First-principles data

r2SCAN run on WNi₄ in I4/m (remark: not checked against measurements) finished: a-axis ρ₀λ figure of merit in the constant-mean-free-path approximation = 14.9 ×10⁻¹⁶ Ω m², (ρ₀λ)_c, constant mean free path = 8.84 ×10⁻¹⁶ Ω m², product of bulk resistivity and electron mean free path, averaged over current directions, with constant mean free path = 12.1 ×10⁻¹⁶ Ω m²
r²SCAN+SOC run on CaAu₂ in Imma (remark: not checked against measurements) finished: a-axis ρ₀λ figure of merit in the constant-mean-free-path approximation = 12.9 ×10⁻¹⁶ Ω m², b-axis ρ₀λ figure of merit in the constant-mean-free-path approximation = 22.6 ×10⁻¹⁶ Ω m², (ρ₀λ)_c, constant mean free path = 15.4 ×10⁻¹⁶ Ω m², product of bulk resistivity and electron mean free path, averaged over current directions, with constant mean free path = 16.1 ×10⁻¹⁶ Ω m²